{"formula": "a-InGaZnO4 (low density, 5.53 g/cc)", "case": "Zn atom (bonded to 4 O; to 5 O without the defect; 2.65 Å from the defect) at an O vacancy holding one H (charge +1; as H on metal; the missing O was bonded to 1 Ga and 3 Zn; nearest metals Ga at 1.9 Å, Zn at 2.1 Å, Zn at 2.7 Å, Zn at 3.3 Å and Zn at 3.4 Å)", "xc": "DFT-r2SCAN", "remark": "such values missed their lab check; a learned potential made the glass", "quadrupole coupling C_Q of ⁶⁷Zn [MHz]": 39.4, "field-gradient asymmetry η": 0.76}